Computed values

| Compound | Space group | Case | Theory | Remark | Minimum indium–silicon separation r_min [Å] | In–Si stretching force constant for the nearest Si atom [eV/Å²] | Indium–silicon separation for the 2nd through 4th closest neighboring silicon atoms [Å] | In–Si stretching force constant for the 2nd to 4th nearest Si atoms [eV/Å²] |
|---|---|---|---|---|---|---|---|---|
| 3C-SiC | F-43m | carbon-site indium, charge state +1, 2 unpaired electrons | HSE06 | rough, as its electronic state depends on the k-points | 2.31 | 14.1 | 2.31 | 13.3 |